Task: estimate the DFT-r2SCAN result for a hydrogen substitutional on carbon (H_C) in 3C-SiC (+1 charge state, H relaxes to an interstitial-like position next to the vacated site).
Answer: distance r(H–Si) to the 2 nearest Si atoms adjacent to H or to its site before relaxation 1.64 Å, k_stretch(H–Si) for the 2 nearest Si neighbouring H or its starting site 1.7 eV/Å², hydrogen–silicon separation for the 3rd to 4th closest Si atoms in the combined coordination environment of H and its starting site 2.65 Å and H–Si stretching force constant for the 3rd to 4th nearest Si among the neighbors of H and of its initial site 0.8 eV/Å²

Q: What does DFT-PBEsol give for a hydrogen substitutional on nitrogen (H_N) in beta-Si3N4 (N(2c) site on the C_3 axis, defect charge +2) (remark: its small supercell probably lowers the symmetry)?
A: The shortest H–Si interatomic distance is 1.76 Å, the distance between H and its 2nd closest neighboring Si atom is 1.77 Å and the 3rd shortest H–Si interatomic distance is 2.67 Å.

Q: What does DFT-r2SCAN give for hydrogen in an interstitial position (H_i) in zinc-blende Ge0.5Si0.5 (ordered structure, +1 charge state)?
A: The shortest H–Si interatomic distance is 1.56 Å, the shortest H–Ge interatomic distance is 1.68 Å, the H–Ge distance (2nd to 4th nearest Ge atoms) is 3.10 Å and the H–Si distance (2nd to 4th nearest Si atoms) is 3.14 Å.

Task: estimate the DFT-HSE06 result for hydrogen in an interstitial position (H_i) in diamond cubic Si (space group #227) (q = -1) (remark: from a small supercell, whose images affect the defect strongly).
Answer: H–Si distance (8th to 10th nearest Si atoms) 2.88 Å and radial spring constant between hydrogen and the 8th to 10th closest silicon atoms 0.1 eV/Å²